Calculated properties

Q: What does r²SCAN with semicore states give for a Ga atom (bonded to 5 O at 1.87 to 2.03 Å) in amorphous indium gallium zinc oxide with an atomic ratio of In:Ga:Zn = 1:2:1 (sample 1, generated by quenching, no defect introduced) (remark: such values missed their lab check; a learned potential made the glass)?
A: The quadrupole interaction constant C_Q of the ⁷¹Ga nucleus is 8.9 MHz.

Q: What does HSE06 on r²SCAN geometries give for a Ga atom (bonded to 4 O; 2.60 Å from the defect) at interstitial H (charge -1; as a hydroxyl; nearest metals Ga at 2.5 Å, Zn at 2.6 Å, Ga at 2.6 Å, In at 2.8 Å and Ga at 3.0 Å) in a-InGaZnO4 (cooling rate 270 K/ps) (remark: such values missed their lab check; a learned potential made the glass; metals trap two of the electrons, and in HSE06 such forms are almost never as stable as charge +1; includes a lasting rearrangement of the glass)?
A: The quadrupole interaction constant C_Q of the ⁷¹Ga nucleus is -18.9 MHz.

Task: estimate the r²SCAN with semicore states result for a Ga atom (bonded to 4 O at 1.83 to 1.87 Å) in amorphous indium gallium zinc oxide with an atomic ratio of In:Ga:Zn = 1:3:2 (sample 4, generated by quenching, no defect introduced) (remark: such values missed their lab check; a learned potential made the glass).
Answer: quadrupole interaction constant C_Q of the ⁷¹Ga nucleus -14.0 MHz

Task: estimate the HSE06 on r²SCAN geometries result for a Ga atom (bonded to 4 O at 1.82 to 1.90 Å) (the higher in coupling of 2 such) in amorphous indium gallium zinc oxide with an atomic ratio of In:Ga:Zn = 2:2:1 (sample 4, generated by quenching, no defect introduced) (remark: such values missed their lab check; a learned potential made the glass).
Answer: quadrupole interaction constant C_Q of the ⁷¹Ga nucleus 17.1 MHz

Task: estimate the HSE06 on r²SCAN geometries result for a Ga atom (bonded to 4 O at 1.81 to 1.92 Å) in amorphous In-Ga oxide (In:Ga = 1:1) (defect-free, quenched sample 4) (remark: such values missed their lab check; a learned potential made the glass).
Answer: quadrupole interaction constant C_Q of the ⁷¹Ga nucleus 22.2 MHz

Q: What does HSE06 on r²SCAN geometries give for a Ga atom (bonded to 5 O; 2.38 Å from the defect) at an O vacancy (charge 0; the missing O was bonded to 2 In and 1 Ga; nearest metals In at 1.7 Å, In at 2.3 Å, Ga at 2.4 Å, Ga at 3.1 Å and Zn at 3.5 Å) in amorphous indium gallium zinc oxide with an atomic ratio of In:Ga:Zn = 3:1:2 (remark: such values missed their lab check; a learned potential made the glass; it may ionize in a larger cell)?
A: The quadrupole interaction constant C_Q of the ⁷¹Ga nucleus is 20.9 MHz.

Task: estimate the HSE06 on r²SCAN geometries result for a Ga atom (with a share of the trapped electrons; neighbours O at 1.88, 1.91 and 2.00 Å; nearest metal Zn at 2.38 Å; 1.34 Å from the defect) at an O vacancy holding one H (charge -1; as H on metal; the missing O was bonded to 2 Ga and 2 Zn; nearest metals Ga at 1.3 Å, Zn at 1.8 Å, Zn at 2.1 Å, Zn at 3.2 Å and Zn at 3.4 Å) in amorphous Ga-Zn-O with Ga:Zn = 1:1 (remark: such values missed their lab check; a learned potential made the glass; metals trap two of the electrons, and in HSE06 such forms are almost never as stable as charge +1).
Answer: quadrupole interaction constant C_Q of the ⁷¹Ga nucleus -27.6 MHz and quadrupolar asymmetry parameter ηQ 0.52

Task: estimate the LAK on r²SCAN geometries result for a Ga atom (bonded to 5 O; 2.41 Å from the defect) at interstitial H (charge -1; as a hydroxyl; nearest metals Ga at 2.4 Å, Ga at 2.4 Å, Ga at 2.8 Å, Ga at 3.0 Å and Ga at 3.3 Å) in amorphous Ga2O3 (remark: such values missed their lab check; a learned potential made the glass; metals trap two of the electrons, and in HSE06 such forms are almost never as stable as charge +1; includes a lasting rearrangement of the glass).
Answer: quadrupole interaction constant C_Q of the ⁷¹Ga nucleus 20.3 MHz

Q: What does HSE06 on r²SCAN geometries give for a Ga atom (bonded to 4 O at 1.81 to 1.94 Å) in amorphous In-Ga-Zn oxide (In:Ga:Zn = 2:1:1) (defect-free, quenched sample 3) (remark: such values missed their lab check; a learned potential made the glass)?
A: The quadrupole interaction constant C_Q of the ⁷¹Ga nucleus is 20.7 MHz.

Task: estimate the r2SCAN result for a Ga atom (bonded to 4 O at 1.84 to 1.86 Å) in amorphous indium gallium zinc oxide with an atomic ratio of In:Ga:Zn = 2:3:1 (sample 1, generated by quenching, no defect introduced) (remark: such values missed their lab check; a learned potential made the glass).
Answer: quadrupole interaction constant C_Q of the ⁷¹Ga nucleus -7.5 MHz and quadrupolar asymmetry parameter ηQ 0.31

Q: What does LAK on r²SCAN geometries give for a Ga atom (bonded to 5 O; 3.27 Å from the defect) at interstitial H (charge -1; as H on metal; nearest metals Ga at 1.6 Å, Ga at 2.6 Å, Ga at 3.1 Å, Ga at 3.2 Å and Ga at 3.3 Å) in amorphous In-Ga-O with In:Ga = 1:5 (remark: such values missed their lab check; a learned potential made the glass; usually not the lowest form at this charge)?
A: The quadrupole interaction constant C_Q of the ⁷¹Ga nucleus is 17.0 MHz.

Q: What does HSE06 on r²SCAN geometries give for a Ga atom (neighbours O at 1.79, 1.82 and 1.87 Å; H at 1.77 Å; nearest metal In at 3.18 Å; 1.77 Å from the defect) at an O vacancy holding two H (charge +2; as one H on metal and a hydroxyl; the missing O was bonded to 2 Ga and 1 Zn; nearest metals Ga at 1.8 Å, Zn at 1.9 Å, Ga at 2.0 Å, Ga at 3.2 Å and Ga at 3.4 Å) in amorphous indium gallium zinc oxide with an atomic ratio of In:Ga:Zn = 1:1:4 (remark: such values missed their lab check; a learned potential made the glass)?
A: The quadrupole interaction constant C_Q of the ⁷¹Ga nucleus is 24.2 MHz and the quadrupolar asymmetry parameter ηQ is 0.67.